Computed values

| Crystal | Space group | System | Theory | Remark | Result |
|---|---|---|---|---|---|
| Pd7In | I4/mmm | - | vdW-DF-C09 | - | near-Fermi-level density of states (DOS, window half-width ≈ 0.2 eV) 1.275 states/eV per atom |
| cubic perovskite SrSiO3 | - | P = 10 GPa | r2SCAN+D4 | without LO-TO splitting | top zone-centre optical mode 694 cm^-1 |
| SrPd4Ag | F-43m | - | r2SCAN meta-GGA | - | average volume per atom 18.4 Å³ per atom |
| RhCu2 | P-3m1 | - | GGA-PBEsol | - | average volume per atom 12.2 Å³ per atom |